formula & symmetry & functional & result \\
\hline
AuPd2Hf & P4/mmm, No. 123 & r2SCAN & product of resistivity and electron mean free path along the least favourable axis 20.3 ×10⁻¹⁶ Ω m² \\
Cu3O2 & R-3m, No. 166 & r2SCAN & magnetisation μ0M 0.18 T; P(EF) -16 % \\
Pd7SrSb2P2 & C2/m, No. 12 & r2SCAN & electric field gradient (EFG) Vzz at strontium nuclei 5.65 ×10²¹ V/m²; strontium electric field gradient (EFG) asymmetry parameter 0.26; magnitude of CQ(Sr) 41.7 MHz; highest ν_NQR(Sr) 6.91 MHz; electric field gradient (EFG) Vzz at antimony nuclei -10.4 ×10²¹ V/m²; antimony electric field gradient (EFG) asymmetry parameter 0.72 \\
Ag3Na4KF12 & Im-3, No. 204 & HSE06 & max abs(m) in Ag atomic spheres 0.41 μB \\
γ-Ni & - & r2SCAN & ⟨q_Bader⟩(Ni) 0.00 e \\
Y2CeRb3S6 & C2/m, No. 12 & r²SCAN+rVV10 shifted to the HSE06 gap & threshold energy for direct absorption of 1 per micrometer 3.17 eV; calculated onset energy in excess of the band gap Eg 0.22 eV; threshold energy for direct absorption of 10 per micrometer 5.46 eV; direct absorption coefficient at 589 nm 0.00 per μm; photovoltaic efficiency limit of a 0.5 μm film from direct optical transitions 2.5 % \\
Pt6RhCo5 & Immm, No. 71 & r2SCAN & product of resistivity and electron mean free path along the least favourable axis 16.7 ×10⁻¹⁶ Ω m²; spin polarization of the current 64 % \\
Au5Mg4Sr & P4/mmm, No. 123 & r2SCAN & electronic density of states N(EF) with SO coupling 0.36 per eV per atom \\